Simulation summary

r2SCAN meta-GGA run on LaPd2AlSn (space group P4/nmm) finished: reflectivity for light of wavelength 450 nm = 39 %, reflectivity for light of wavelength 550 nm = 58 %, reflectivity for light of wavelength 633 nm = 66 %, reflectivity for light of wavelength 650 nm = 67 %
r2SCAN meta-GGA run on Mn4AuZnN2 (space group Amm2) finished: DOS at the Fermi level = 0.24 per eV per atom
r2SCAN meta-GGA run on TiPd4Zn3 (space group Pmma) finished: shortest Pd–Zn bond length = 2.65 Å, shortest Ti–Pd bond length = 2.68 Å
r2SCAN meta-GGA run on Ag4CdSi2S7 (space group #9) finished: C46 = 0.4 GPa